DFT results

compound, system, functional, remark, log10 of the uptake rate on Cu(111) over that on HfO2 (150 °C), log10 of the uptake rate on Cu(111) over that on HfO2 (250 °C), log10 of the uptake rate on Cu(111) over that on HfO2 (350 °C)
Cu(111) (clean) vs. a-HfO2 (6.7 OH nm⁻²), "initial uptake of (cyclopentadienyl)tris(dimethylamido)hafnium after the inhibitor pyridine (100 Pa; a full layer wherever it stays), at 10 Pa precursor", transition-state theory on r²SCAN+rVV10 (no better than guessing on published processes), "this method missed its lab check on sticking probabilities; first steps on ideal surfaces, not a film's selectivity; one patch of a glass that a learned potential made; this approach missed its lab check on selectivity; uptake on Cu(111) is rough", -29.9, -25.4, -0.8